Au_3 cluster supported on a WS2 monolayer, energetically preferred 3D or upright adsorption geometry | r2SCAN+rVV10 | closest Au···Au contact within the cluster 2.58 Å | shortest interatomic distance to S in the surface 2.32 Å | qB(cluster) -0.01 e | cluster net spin magnetic moment from Hirshfeld analysis 0.5 Bohr magnetons | binding energy of the cluster to the surface, relative to the free cluster in the same frozen geometry (positive if bound) 2.09 eV
Au_5 on 2D hexagonal BN (monolayer), most stable horizontal arrangement | r2SCAN+rVV10 | closest Au···Au contact within the cluster 2.59 Å | shortest interatomic distance to B in the surface 3.05 Å | qB(cluster) -0.01 e | cluster net spin magnetic moment from Hirshfeld analysis 0.8 Bohr magnetons | binding energy of the cluster to the surface, relative to the free cluster in the same frozen geometry (positive if bound) 1.08 eV
a 2-atom Au cluster on bare θ-TaN(0001), ending in Ta, lowest heaped or upright form | PBEsol (remark: the heaped form may be barely stable, or a saddle) | closest Au···Au contact within the cluster 2.50 Å | shortest interatomic distance to Ta in the surface 2.69 Å | qB(cluster) -0.88 e | cluster net spin magnetic moment from Hirshfeld analysis 0.0 Bohr magnetons | binding energy of the cluster to the surface, relative to the free cluster in the same frozen geometry (positive if bound) 4.06 eV
Au2 cluster on Cu(111), most stable horizontal arrangement | r2SCAN+rVV10 | closest Au···Au contact within the cluster 2.79 Å | shortest interatomic distance to Cu in the surface 2.50 Å | qB(cluster) -0.57 e | cluster net spin magnetic moment from Hirshfeld analysis 0.0 Bohr magnetons | binding energy of the cluster to the surface, relative to the free cluster in the same frozen geometry (positive if bound) 4.93 eV
Au6 cluster on Ir(111), energetically preferred 3D or upright adsorption geometry | r2SCAN+rVV10 | closest Au···Au contact within the cluster 2.65 Å | shortest interatomic distance to Ir in the surface 2.66 Å | qB(cluster) -0.41 e | cluster net spin magnetic moment from Hirshfeld analysis 0.0 Bohr magnetons | binding energy of the cluster to the surface, relative to the free cluster in the same frozen geometry (positive if bound) 10.58 eV
cluster of 3 Au atoms on adsorbate-free Ge(100) in the p(2×2) buckled-dimer reconstruction, energetically preferred 3D or upright adsorption geometry | r2SCAN+rVV10 (remark: may include a change of the surface itself; an atom lies within the surface) | closest Au···Au contact within the cluster 2.63 Å | shortest interatomic distance to Ge in the surface 2.41 Å | qB(cluster) -0.71 e | cluster net spin magnetic moment from Hirshfeld analysis 0.0 Bohr magnetons | binding energy of the cluster to the surface, relative to the free cluster in the same frozen geometry (positive if bound) 5.35 eV
cluster of 4 Au atoms on graphene, energetically preferred 3D or upright adsorption geometry | r2SCAN+rVV10 | closest Au···Au contact within the cluster 2.50 Å | shortest interatomic distance to C in the surface 2.29 Å | qB(cluster) -0.10 e | cluster net spin magnetic moment from Hirshfeld analysis 0.0 Bohr magnetons | binding energy of the cluster to the surface, relative to the free cluster in the same frozen geometry (positive if bound) 1.44 eV
Au_6 cluster supported on a MoS2 monolayer, most stable horizontal arrangement | r2SCAN+rVV10 (remark: the flat form isn't level) | closest Au···Au contact within the cluster 2.62 Å | shortest interatomic distance to S in the surface 2.40 Å | qB(cluster) 0.05 e | cluster net spin magnetic moment from Hirshfeld analysis 0.0 Bohr magnetons | binding energy of the cluster to the surface, relative to the free cluster in the same frozen geometry (positive if bound) 2.83 eV
a 3-atom Au cluster on Ti(0001), lowest flat-lying form | PBEsol (remark: the program warned about an electronic state; the slab's magnetism may be an artefact) | closest Au···Au contact within the cluster 2.93 Å | shortest interatomic distance to Ti in the surface 2.59 Å | cluster net spin magnetic moment from Hirshfeld analysis 0.0 Bohr magnetons | binding energy of the cluster to the surface, relative to the free cluster in the same frozen geometry (positive if bound) 10.90 eV
5-atom Au cluster on CH3-covered Si(111) with full coverage of one CH3 on each top-layer Si atom, energetically preferred 3D or upright adsorption geometry | r2SCAN+rVV10 (remark: the program warned about an electronic state) | closest Au···Au contact within the cluster 2.60 Å | shortest interatomic distance to H in the surface 2.42 Å | qB(cluster) -0.08 e | cluster net spin magnetic moment from Hirshfeld analysis 0.8 Bohr magnetons | binding energy of the cluster to the surface, relative to the free cluster in the same frozen geometry (positive if bound) 0.83 eV
Au_3/β-Si3N4(0001) (bare surface), energetically preferred 3D or upright adsorption geometry | r2SCAN+rVV10 (remark: the surface is metastable, as it has a lower form) | closest Au···Au contact within the cluster 2.51 Å | shortest interatomic distance to N in the surface 2.08 Å | qB(cluster) -0.40 e | cluster net spin magnetic moment from Hirshfeld analysis 0.5 Bohr magnetons | binding energy of the cluster to the surface, relative to the free cluster in the same frozen geometry (positive if bound) 5.61 eV
Au_6 cluster on the clean ZrN(100) surface, most stable horizontal arrangement | r2SCAN+rVV10 | closest Au···Au contact within the cluster 2.58 Å | shortest interatomic distance to Zr in the surface 2.81 Å | qB(cluster) -2.74 e | cluster net spin magnetic moment from Hirshfeld analysis 0.0 Bohr magnetons | binding energy of the cluster to the surface, relative to the free cluster in the same frozen geometry (positive if bound) 12.25 eV